Calculated properties

r²SCAN+rVV10 with HSE06 band edges predicts that cubic Cu3NbSe4 (100)/cubic SrTiO3 (100) has a valence offset (film less substrate) of 1.22 eV and a conduction offset (film less substrate) of 0.03 eV.

HSE06 hybrid DFT gives tetragonal AlInP2 (112) [zincblende (110)]/tetragonal Ga2AsP (112) [zincblende (110)], coincidence cell 2 (remark: not checked against measurements) a valence offset (film less substrate) of -0.39 eV and a conduction offset (film less substrate) of 0.03 eV.

r²SCAN+rVV10 with HSE06 band edges predicts that Pm-3m KHgF3(100) on Fm-3m NaI(100) has a valence offset (film less substrate) of -1.33 eV and a conduction offset (film less substrate) of -3.63 eV.

r²SCAN+rVV10 with HSE06 band edges predicts that I-42d ZnGeAs2(101) on I-42d CuGaSe2(101), fit 2 (remark: this method missed its lab check) has a valence offset (film less substrate) of 0.46 eV and a conduction offset (film less substrate) of 0.12 eV.

r²SCAN+rVV10 with HSE06 band edges gives Ia-3 In2O3(100) on R-3 MgPdF6(01-12) a valence offset (film less substrate) of 1.83 eV and a conduction offset (film less substrate) of 0.20 eV.

r²SCAN+rVV10 with dielectric-dependent hybrid r²SCAN band edges gives cubic InP (100)/cubic CdS (100), coincidence cell 2 a valence offset (film less substrate) of 0.85 eV. In experiments on the interface of InP with CdS, the valence band offset is 0.77 eV (in size, (100) face, crystalline CdS on InP(100), photoemission).

r²SCAN+rVV10 with HSE06 band edges predicts that rhombohedral MgCN2 (01-12)/hexagonal WSe2 (0001) has a valence offset (film less substrate) of -1.05 eV and a conduction offset (film less substrate) of 2.56 eV.

r²SCAN+rVV10 with dielectric-dependent hybrid r²SCAN band edges gives tetragonal ZnSnAs2 (110)/tetragonal CdSnAs2 (110) (remark: not checked against measurements) a valence offset (film less substrate) of 0.02 eV and a conduction offset (film less substrate) of 0.46 eV.

r²SCAN+rVV10 with HSE06 band edges predicts that P-1 CaGe2O5(010) on Fm-3m MgSe(100) has a valence offset (film less substrate) of -3.44 eV and a conduction offset (film less substrate) of -1.30 eV.

r²SCAN+rVV10 with HSE06 band edges gives monoclinic Ba2Bi2O5 (10-1)/tetragonal PbTiO3 (100) a valence offset (film less substrate) of -0.26 eV and a conduction offset (film less substrate) of -0.39 eV.

r²SCAN+rVV10 with HSE06 band edges gives orthorhombic K2PtS2 (001)/matlockite-type BaHCl (001) a valence offset (film less substrate) of 3.67 eV and a conduction offset (film less substrate) of 1.64 eV.

r²SCAN+rVV10 predicts that tetragonal CdSnP2 (100)/chalcopyrite CuAlTe2 (001), coincidence cell 2 (remark: not checked against measurements) has a valence offset (film less substrate) of -0.84 eV and a conduction offset (film less substrate) of -1.57 eV.

r²SCAN+rVV10 predicts that I-42d CdSnAs2(110) on F-43m GaSb(110) (remark: not checked against measurements) has a valence offset (film less substrate) of -0.56 eV and a conduction offset (film less substrate) of -0.85 eV.

r²SCAN+rVV10 with HSE06 band edges gives cubic Y2O3 (110)/rhombohedral NaLuS2 (10-11) a valence offset (film less substrate) of -1.84 eV and a conduction offset (film less substrate) of 0.59 eV.

r²SCAN+rVV10 with HSE06 band edges gives cubic PbTe (111)/hexagonal MoTe2 (0001) a valence offset (film less substrate) of 0.73 eV.

r²SCAN+rVV10 with HSE06 band edges predicts that cubic CdSe (110)/antifluorite K2S (110) has a valence offset (film less substrate) of 0.50 eV and a conduction offset (film less substrate) of -1.47 eV.